Calculated properties

1. CdGa4P4S (space group R3m), Cd vacancy: r2SCAN with HSE06 band edges (remark: further charges may be stable) free-to-bound emission linewidth at 300 K (electron capture in charge state -1) 0.35 eV
2. B3 MgSe, O_{Se} center: r2SCAN+rVV10 with HSE06 band edges N_unpaired (q = +1) 1, N_unpaired (q = 0) 0.00
3. Mo2SbS2(100) slab (space group P21/m, no. 11), outermost layer Mo, subsurface S and, on the other side, outermost layer S, subsurface Mo: r2SCAN mean surface energy γ 0.98 J/m^2, average isotropic surface stress (positive = tensile) 0.1 N/m
4. Ba2AsSe3Br (space group Pnma, no. 62), Ge_{As} center, Δμ at the growth limit of lowest defect ΔH_f: r2SCAN+rVV10 with HSE06 band edges E_form at the VBM (q = +1) 0.89 eV, E_form at the VBM (q = 0) 1.01 eV, E_form at the VBM (q = -1) 2.02 eV
5. yttrium titanium vanadium oxide (Y2TiVO6) (space group P21/c, no. 14), (010) surface, outermost layer O, subsurface O and Y, from the bulk band edges: r2SCAN+U E_vac − E_VBM 3.72 eV
6. AgCuInGaTe4 (space group I-4, no. 82), Ga_{In} center, Δμ at the growth limit of lowest defect ΔH_f: r2SCAN+rVV10 with HSE06 band edges E_form at the VBM (q = 0) 0.05 eV
7. TmPtAl intermetallic (space group Pnma, no. 62), (100) surface, outermost layer Tm, subsurface Al: r2SCAN outward relaxation of surface Tm atoms relative to the slab center -0.22 Å
8. barium telluride (BaTe2) (space group Pnma, no. 62), (001) surface, outermost layer Te, subsurface Ba, from the bulk band edges: HSE06 E_vac − E_VBM 4.10 eV